Q: What does r2SCAN+rVV10 give for a Fe_{As} center (6-fold site) in α-As2Te3 (1-in-12 replacement)?
A: The net spin moment of the cell is 5.002 μB and the largest spin moment on one atom is 3.567 μB.

Task: estimate the r²SCAN result for a neutral Va_{Cl} center in Rb2GeCl4Br2 in No. 139 (supercell of 36 atoms).
Answer: net spin moment of the cell 1 μB and largest spin moment on one atom 0.227 μB

Q: What does r²SCAN give for a neutral Va_{Rb} center in RbNiC2N2Br in No. 139 (supercell of 28 atoms)?
A: The net spin moment of the cell is 3 μB and the largest spin moment on one atom is 1.548 μB.

Q: What does GGA-PBEsol give for a neutral Pb_{Te} center in Pb3CdSe3Te in No. 160 (supercell of 32 atoms) (remark: doubtful: the moment doesn't fit the electron count, so bands are partly filled on this k-mesh)?
A: The net spin moment of the cell is 1.556 μB and the largest spin moment on one atom is 0.250 μB.